Calculations on GaGeTe3 [P21/m] with r2SCAN yield an average DOS within approximately ±0.2 eV of the Fermi level of 0.368 states/eV per atom.